crystal & space group & system & method & result \\
\hline
Na$_{3}$TcN$_{3}$ & P2$_{1}$/c, no. 14 & - & r2SCAN meta-GGA & net magnetic moment μ 0.0 μ_B/atom \\
Zr7RhPd16Ga8 & Fm-3m & no spin & r2SCAN meta-GGA & ΔE$_{f}$ -0.7 eV atom⁻¹ \\
FeVAs₂ & No. 11 & - & r2SCAN meta-GGA & rigidity modulus 75 GPa; elastic modulus (E) 178 GPa \\
Rh$_{3}$InSnSe$_{2}$ & R$\bar{3}$m, no. 166 & - & r²SCAN+rVV10 & incompressibility 117 GPa \\